According to HSE06 on r²SCAN geometries, an In atom (with a share of the trapped electrons; neighbours O at 2.11, 2.18, 2.19, 2.44 and 2.58 Å; nearest metal Ga at 2.72 Å; 1.71 Å from the defect) at an O vacancy (charge 0; the missing O was bonded to 2 In and 1 Ga; nearest metals Ga at 1.6 Å, In at 1.7 Å, In at 2.5 Å, In at 3.5 Å and In at 3.5 Å) in non-crystalline InGaZnO4 formed by cooling at 270 kelvin per picosecond (remark: such values missed their lab check, which had only other elements; a learned potential made the glass) has a quadrupole coupling constant C_Q of ¹¹⁵In of 168 MHz and an asymmetry η_Q of the quadrupole coupling tensor of 0.43.